| compound | symmetry | system | method | remark | result | experimental value |
|---|---|---|---|---|---|---|
| BeZnS2 | P-4m2 | - | OFR2 | - | hole mass (harmonic mean over directions) 0.459 m_e | - |
| HgSc4As4S | R3m | - | GGA-PBEsol | - | lowest optical phonon at the zone centre (negative if imaginary) 11.58 cm⁻¹ | - |
| CoNiAgIr | Pmm2 | - | r2SCAN+SOC | - | density of states within about 0.2 eV of the Fermi level 0.902 states/eV per atom; largest spin moment on one atom 2.096 μB; largest orbital moment on one atom, in size 0.109 μB | - |
| AlAsO4 | P3121 | - | HSE | doubtful: it includes the strain energy of another functional's geometry | formation energy -2.1 eV/atom | formation enthalpy -1431.1 kJ/mol (298.15 K) |
| Sb2Ga2S5Se | C2 | - | r²SCAN | - | lowest optical phonon at the zone centre (negative if imaginary) 31.32 cm⁻¹ | - |
| TiZn5 | Cmmm | - | HSE | - | elastic Debye temperature 363.9 K | - |
| KLiMgTe2 | I-4m2 | - | TASK | - | mean electron effective mass 0.37 m_e | - |
| LaCo2Al | R-3m | lattice parameters set to LaPd2Al values | HSE12s | doubtful | lowest optical phonon at the zone centre (negative if imaginary) 94.41 cm⁻¹ | - |